[HSE06 hybrid DFT] (001)-oriented monoclinic CdCu2SiTeSe3 surface in Cm, monoclinic, outermost layer a half-occupied layer of Cu, subsurface 2 Se, from the bulk band edges: E_vac − E_CBM = 4.01 eV